compound & space group & theory & result \\
\hline
AcAuSn & F$\bar{4}$3m & DFT-r2SCAN & density 9.79 g cm⁻³; E$_{compound}$ − E$_{competing}$ phases 56 meV per atom; cohesion energy 4.26 eV/atom; Fermi-level density of states 0.02 per eV per atom \\
CsMnPO$_4$ & P$\bar{3}$ & DFT-r2SCAN & density 3.86 g cm⁻³; cohesion energy 5.06 eV/atom \\
LiMn$_3$O$_6$ & Immm & DFT-r2SCAN & density 4.87 g cm⁻³; E$_{compound}$ − E$_{competing}$ phases 89 meV per atom; cohesion energy 4.85 eV/atom \\
Rb3ScCl6 & Fm-3m & r2SCAN+rVV10 & density 2.59 g cm⁻³; E$_{compound}$ − E$_{competing}$ phases 77 meV per atom; cohesion energy 3.84 eV/atom \\